Simulation summary

- defect chalcopyrite zinc selenogallate (space group I-4), temperature: 300, bands: hse06, carriers: holes, doping: 19: strained cells' stresses (r2SCAN) longitudinal (P-wave) modulus fed into AMSET 81 GPa
- BeICl (space group Immm), temperature: 300, bands: hse06, carriers: holes, doping: 19: strained cells' stresses (r2SCAN+rVV10) longitudinal (P-wave) modulus fed into AMSET 18 GPa
- cubic trihafnium tetranitride (space group I-43d), temperature: 300, bands: hse06, carriers: electrons, doping: 19: strained cells' stresses (r2SCAN) longitudinal (P-wave) modulus fed into AMSET 372 GPa
- Hg2 Li2 Te3 (space group Imm2), temperature: 300, carriers: electrons, doping: 19: strained cells' stresses (r2SCAN+rVV10) longitudinal (P-wave) modulus fed into AMSET 46 GPa
- Pt1 Rb2 Te2 (space group Immm), temperature: 300, bands: hse06, carriers: holes, doping: 19: strained cells' stresses (r2SCAN+rVV10) longitudinal (P-wave) modulus fed into AMSET 41 GPa
- Be1 Ge1 Mg1 Se4 (space group I-4), temperature: 300, carriers: holes, doping: 19: strained cells' stresses (r2SCAN+rVV10) longitudinal (P-wave) modulus fed into AMSET 78 GPa
- Ag1 Cd2 In1 Se4 (space group Pmn21), temperature: 300, carriers: electrons, doping: 19: strained cells' stresses (r2SCAN+rVV10) longitudinal (P-wave) modulus fed into AMSET 71 GPa
- palladous bromide (space group Pnnm), temperature: 600, carriers: electrons, doping: 21: strained cells' stresses (r2SCAN+rVV10) longitudinal (P-wave) modulus fed into AMSET 29 GPa
- Sc2GeI2 (space group R-3m): strained cells' stresses (r2SCAN+rVV10) longitudinal (P-wave) modulus fed into AMSET 56 GPa
- GaPN2 (space group Cc): strained cells' stresses (r2SCAN) longitudinal (P-wave) modulus fed into AMSET 254 GPa
- half-Heusler ScPtSb: r2SCAN longitudinal (P-wave) modulus fed into AMSET 204 GPa, electronic relative permittivity ε_el provided to AMSET 16.0, total (electronic + ionic) dielectric constant passed to AMSET 18.7, effective POP energy 24 meV, electron deformation potential 1.1 eV, AMSET-calculated n-type mobility at 300 K along the axis with the second-highest mobility 73 cm² V⁻¹ s⁻¹
- SrMg2N2 (space group P-3m1): r2SCAN longitudinal (P-wave) modulus fed into AMSET 205 GPa, electronic relative permittivity ε_el provided to AMSET 5.4, total (electronic + ionic) dielectric constant passed to AMSET 16.0, effective POP energy 54 meV, deformation potential constant for holes 3.1 eV, AMSET-calculated p-type mobility at 300 K along the axis with the second-highest mobility 14 cm² V⁻¹ s⁻¹